Computed values

| formula | symmetry | case | functional | remark | ¹⁷O A-tensor eigenvalue of smallest magnitude [MHz] | ¹⁷O principal hyperfine coupling constant (middle by magnitude) [MHz] | largest-magnitude principal value of the ¹⁷O hyperfine tensor [MHz] | core spin-polarisation contribution to A<sub>iso</sub>(¹⁷O) [MHz] |
|---|---|---|---|---|---|---|---|---|
| polar orthorhombic HfO<sub>2</sub> | Pca2<sub>1</sub>, No. 29 | O self-interstitial (O<sub>i</sub>), charge -1, spin 1/2, about C1 symmetry, nucleus: O with 3 Hf at 2.01 to 2.22 Å, 3.93 Å from the atom with the most spin | HSE06 hybrid DFT | this charge is never the stable one; the electron may be partly the host's own | 0.90 | 1.01 | -8.56 | 2.40 |